| crystal | case | functional | remark | stable defect charge state q from VBM to CBM of Si [e] |
|---|---|---|---|---|
| Se-substituted two-Si-backed N dangling bond in the interface region of Si$_4$O$_5$N$_2$ on Si(001) | distance from interface 2 into the amorphous Si$_4$O$_5$N$_2$: 3.7 Å | DFT-r2SCAN | one site in one model; shallow levels aren't counted | 0.00 |
| interstitial O near the interface of HfO2/SiO2 on Si(001) | 0.6 Å into the Si from interface 1, the upper (001) face of Si against SiO2, bonded to 2 Si at charge 0 | HISS | one site in one model; shallow levels aren't counted; the defect moves or rebonds away from this site | 0.00 |
| a Si dangling bond (backed by two O and one Si) with added Br near the interface of SiO2 on Si(001) (model 2) | 0.9 Å into the amorphous SiO2 from interface 1 | HISS | one site in one model; shallow levels aren't counted; a lower structure may be missing; its depth differs with its charge | 0.00 |